DFT results

crystal  symmetry  case  functional  initial biaxial modulus [GPa]
NbAl3  I4/mmm, No. 139  D0₂₂ structure, equibiaxial tension in (110), normal direction relaxed  r²SCAN  353